Simulation summary

crystal & symmetry & case & theory & remark & result \\
\hline
molybdenum(IV) sulfide (MoS$_{2}$) & - & recoiling S atom, 2H polytype, bonded to 3 Mo, 150-atom cell at 0 K, at r2SCAN+rVV10's lattice, kicked about 3° off [0001], 47° from pointing at a bonded neighbour, on a line that passes 0.2 Å from the S atom 3.1 Å ahead, one trajectory after a recoil of 32.6 eV & HSE06 on r2SCAN geometries & not checked against measurements & potential energy over the perfect crystal's (at the trajectory's highest frame) 24.80 eV \\
amorphous In-Ga-O with In:Ga = 1:5 & - & Ga atom (bonded to 4 O at 1.84 to 1.87 Å), defect-free, quenched sample 4 & r2SCAN with semicore states & such values missed their lab check; a learned potential made the glass & quadrupole coupling C_Q of ⁷¹Ga -23.5 MHz \\
bulk AlN (P63mc) in which oxygen occupies 6.25% of the nitrogen positions (impurity density 3.0×10²¹ cm⁻³) & - & periodic array of neutral dopants, at the undoped r2SCAN lattice, no spin-orbit coupling & LAK on r2SCAN geometries & the same calculation in HSE06 missed its lab check & optical effective mass along c (undoped host with as many electrons in rigid bands) 0.479 m_e; optical effective mass perpendicular to c (undoped host with as many electrons in rigid bands) 0.599 m_e \\
gas-phase dissociation Sc(NMe2)3⁻ → Sc(NMe2)2⁻ + NMe2 & - & - & ωB97M-V//ωB97X-D3(BJ) & not checked against measurements & dissociation energy at 0 K 3.31 eV \\
amorphous In-Zn oxide (In:Zn = 1:3) & - & O atom (bonded to 1 In and 2 Zn at 1.93 to 2.03 Å), defect-free, quenched sample 5 & r2SCAN with semicore states & such values missed their lab check; a learned potential made the glass; the sign means little, as η is near 1 & quadrupole coupling C_Q of ¹⁷O -4.83 MHz \\
reaction MoCp(CO)2(NO)* → MoCp(CO)2* + NO* on Mo(321) precovered with 1.8 (Cp) per nm² & - & 1.67 nm² cell & optB88-vdW//rev-vdW-DF2 & the same calculation in rev-vdW-DF2 missed its lab check on clean surfaces' barriers; an adsorbed state may be short-lived; the saddle has no imaginary mode on a rigid slab & activation barrier from the adsorbed reactant 0.94 eV \\
rearranged bare C54-TiSi$_{2}$(001) carrying 7.7 adsorbed S per nm² & - & reaction H2S(g) → S(surface) + H2(g), 1.57 nm² cell & r2SCAN+rVV10 & not checked against measurements; a rebuilt layer, which a real surface needn't reach & mean reaction energy (from zero up to this coverage) -1.74 eV \\
silicon cluster Si(SiH$_{3}$)F$_{2}$-H: Si-H cleavage by aqueous HF with H$_{3}$O⁺ & - & 3 further explicit waters, etchant at 1 mol/L, its parts already together, associative path & PBE0-D3(BJ)/SMD//B3LYP-D4 & this method missed its lab check & Gibbs energy barrier at 25 °C (largest rise from the reactants or any minimum reached first) 65.0 kJ/mol; log10 of the Eyring rate per bond in s⁻¹ (25 °C, 1 mol/L of preassociated etchant) 1.4 \\
Ag segregant at the N-terminated Ru(0001)/TiN(111) coincidence interface & - & one solute atom per 1.01 nm², matched at 16:13 surface cells, rotated by 13.9°, TiN strained by 0.3% and 0.3% & r²SCAN & this method missed its lab check; an idealized interface, with no sites tried inside the TiN & Rice-Wang change in the work of separation per solute atom (negative if embrittling) (solute on the Ru fracture surface) -1.02 eV; change in the work of separation per area (solute on the Ru fracture surface) -0.16 J/m² \\
amorphous InGaZnO$_{4}$ with a surface OH density of 6.9 nm⁻² & - & band of the bend of OH bonded to two Zn (one mode per cell) at the reacting site before the step O-HfCl3* + H2O → O-HfCl2(OH)* + HCl (earlier: HfCl4 binds at O-H and loses Cl as HCl), 1.2 nm² cell & GGA-PBEsol & not checked against measurements; one small patch, and a learned potential made the glass; other bonds also changed, which the equation doesn't show & infrared intensity (per cell, field normal to the surface) 8.0 km/mol \\
Al interstitial in a-Ta$_{2}$N & - & relaxed from the largest voids, mean over sites & r²SCAN & this method missed its lab check; a learned potential made the glass; a lower path may be missing; other atoms move most in some hops; the glass settled further at some sites; an estimate, as the glass settled further at some sites; single hops understate the barrier to diffusion & solution energy at the easiest hop's saddle (against bulk Al) 2.20 eV \\
*Mo(PF$_{3}$)$_{4}$ → *Mo(PF$_{3}$)$_{3}$ + *PF$_{3}$ on β-Mo$_{2}$N(001) (Mo/N-terminated) & - & - & RPBE//rev-vdW-DF2 & this method puts whole depositions too far uphill & reaction energy (each species adsorbed separately) -0.22 eV \\
gaseous Ru(NH3) & - & name: ammineruthenium & binary-encounter-Bethe (BEB) theory on G0W0 levels//ωB97X-D3(BJ) & not checked against measurements; a ground state's spin is unsure & electron-impact ionization rate coefficient (Maxwellian electrons, kT = 2 eV) 3.9e-15 m³/s; electron-impact ionization rate coefficient (Maxwellian electrons, kT = 3 eV) 1.4e-14 m³/s; electron-impact ionization rate coefficient (Maxwellian electrons, kT = 5 eV) 4.5e-14 m³/s; electron-impact ionization rate coefficient (Maxwellian electrons, kT = 10 eV) 1.4e-13 m³/s \\
(101) surface of α-cristobalite SiO$_{2}$ with 4.9 Q³ silanols/nm² & - & band of the symmetric O-C stretch of CH bonded to two O (one mode per cell) at the reacting site after the step O-Ru(C5H5)* + HCOOH → O-Ru(O2CH)* + CpH (earlier: RuCp2 binds at O-H and loses Cp as CpH), 1.6 nm² cell & r2SCAN+rVV10 & such values missed their lab check in r2SCAN+rVV10; the product may have lower forms & harmonic wavenumber 1365 cm-1; harmonic wavenumber with D in place of H 1328 cm-1 \\
10-cation-layer rutile (P42/mnm) GeO$_{2}$(001) slab in vacuum & - & 2×2 cell, with 4 HF taken up on each face per 78 Å² cell & r2SCAN+rVV10 & not checked against measurements & effective coordination number in cation layer 1 (counted from the surface, mean of both faces) 4.5; effective coordination number in cation layer 2 (counted from the surface, mean of both faces) 5.9; effective coordination number in cation layer 3 (counted from the surface, mean of both faces) 6.0; effective coordination number in cation layer 4 (counted from the surface, mean of both faces) 6.0; effective coordination number in cation layer 5 (counted from the surface, mean of both faces) 6.0 \\
the reaction Ru(CH2CHCHCH2)(PhEt)* → Ru(CH2CHCHCH2)* + PhEt* on Ru(10-15) precovered with 5.9 CO per nm² & - & 1.69 nm² cell, PhEt: ethylbenzene & RPBE//rev-vdW-DF2 & any barrier to entering the layer is left out; the saddle is mainly another motion than the bond's breaking & energy of the transition state relative to the gas-phase reactant 0.13 eV \\
SiH$_{3}$N(CH$_{3}$)$_{2}$* → SiH$_{2}$N(CH$_{3}$)$_{2}$* + H* step on a NiSi(111) slab with Ni/Si termination and 0.6 iPr-dad per nm² already adsorbed & - & 1.54 nm² cell, iPr-dad: 1,4-diisopropyl-1,4-diazabutadiene & r2SCAN+rVV10//rev-vdW-DF2 & the same calculation in rev-vdW-DF2 missed its lab check on clean surfaces' barriers; the clean surface's value is doubtful; the clean surface's cell may differ in width; it binds differently on the clean surface & energy of the transition state less that on the clean surface, both relative to the gas -0.15 eV \\
niobium mononitride (NbN) & No. 187 & oxygen diffusing interstitially, in the fastest direction, along [001] & RPBE + harmonic transition-state theory on rescaled r2SCAN geometries and vibrations & not checked against measurements; a lower path may have been missed; most of the impurity would be trapped at vacancies, so a measured diffusivity would be lower & log10 of the diffusivity in m²/s (100 °C) -46.6; log10 of the diffusivity in m²/s (400 °C) -28.5; log10 of the diffusivity in m²/s (800 °C) -20.1; activation energy of diffusion (Arrhenius slope at 400 °C) 3.01 eV; log10 of the diffusion prefactor D0 in m²/s (400 °C) -5.9 \\
Ti(0001) with 0.8 Br/nm² on the terrace & - & etch step *TiBr + *Br → TiBr2(g) (the Ti is an adatom, and takes Br from the terrace), 1.19 nm² cell & r2SCAN+rVV10 & other bonds change too; r2SCAN+rVV10's magnetism here may be an artefact & Ti-Br distance at the transition state (a bond that the reaction forms) 3.43 Å; Ti-Br distance at the transition state (a bond that the reaction breaks, shortest of 3) 2.69 Å; Ti-Br distance at the transition state (a bond that the reaction breaks, longest of 3) 4.04 Å; lower bound on the transition state's imaginary frequency 53 cm-1 \\
gas-phase dissociation Hdmae⁺ → NMe2⁺ (rearranged) + CH2CH2OH & - & parent molecule: 2-dimethylaminoethanol & ωB97M-V//ωB97X-D3(BJ) & not checked against measurements & dissociation energy at 0 K 1.55 eV \\
monoclinic zirconium oxide & No. 14 & native oxygen interstitial, charge -2, C1 symmetry, atom: the defect's O, with 3 Zr and 4 O as neighbours & r²SCAN & - & single-atom (Einstein) wavenumber (stiffest axis, with all other atoms held) 570 cm-1; single-atom (Einstein) wavenumber (middle axis, with all other atoms held) 529 cm-1; single-atom (Einstein) wavenumber (softest axis, with all other atoms held) 329 cm-1; single-atom (Einstein) wavenumber (stiffest axis, with all other atoms held, 72-site cell, one k-point) 550 cm-1 \\
amorphous Ga-Zn oxide (Ga:Zn = 1:1) & - & O atom (bonded to 2 Ga and 1 Zn; to 2 Ga and 2 Zn without the defect; 3.40 Å from the defect) at interstitial H (charge -1; as H on metal; nearest metals Zn at 1.6 Å, Zn at 2.2 Å, Zn at 2.4 Å, Zn at 2.8 Å and Ga at 2.8 Å) & r²SCAN & not checked against measurements; a learned potential made the glass; usually not the lowest form at this charge; includes a lasting rearrangement of the glass; without the cell's charged background, about 0.2 eV higher per unit of positive charge; with the core hole its sign may differ & initial-state O 1s binding-energy shift (relative to its element's mean in the defect-free film) -0.02 eV; initial-state O 1s binding-energy shift (relative to the same atom without the defect) -0.12 eV \\
Y$_{3}$Al$_{5}$O$_{12}$ garnet & - & potassium at an interstitial site & DD-RSH-CAM & a lower state may be missing; the carriers may be the host's own; a further charge may be stable; this method missed its lab check & highest stable charge 1 e; lowest stable charge 0.00 e \\
[Hg(C$_{10}$H$_{12}$N$_{2}$O$_{8}$)(H$_{2}$O)]²⁻(aq) & - & distorted capped trigonal prismatic, singlet, ligand bound by 2 amine N and 4 carboxyl O; ligand, in any protonation state: ethylenediaminetetraacetate & ωB97M-V/SMD//B3LYP-D4 with no outer waters & - & HOMO energy -8.833 eV; LUMO energy (may be a diffuse state) 0.555 eV; continuum solvation energy -756.9 kJ/mol; dipole moment (about the center of mass) 10.74 D \\